Relaxed structures from a DFT study of the gas-phase ligand exchange ZrH2Cl2 + AlH3 → ZrH3Cl + AlH2Cl

They can include metastable forms and fragments. Learned potentials proposed many of the starting structures.

The reactants' complex (1 Al, 2 Cl, 5 H and 1 Zr atoms, singlet), relaxed in ωB97X-D3(BJ):
9
pbc="F F F"
Zr 0.454 -0.704 0.631
Cl 2.776 -0.629 0.877
Cl -0.676 -1.326 2.578
H 0.136 -2.041 -0.565
H 0.641 0.201 -1.286
Al -0.669 1.127 -0.892
H -1.408 -0.215 -0.276
H -1.308 2.299 -1.706
H 0.053 1.288 0.639
